First-principles data

[DFT-PBEsol] (001) tetragonal CsSc2ZrTe2 surface (space group P4/mmm): work function φ = 1.9 eV